DFT results

1. ordered GaAs0.4Sb0.6 (Imm2): PBEsol cell volume per atom 26.1 A^3/atom